We ran PBEsol on perovskite (BaTiO3)_8 containing 5 substitutional Ca at Ba positions (a single unstressed quasi-random cell) (remark: not checked against measurements; the perovskite cell's tilts and polarity may come from its cation order) and found that its ΔE vs. 0.375 BaTiO3 (perovskite) + 0.625 CaTiO3 (perovskite) is 146.0 meV per formula unit.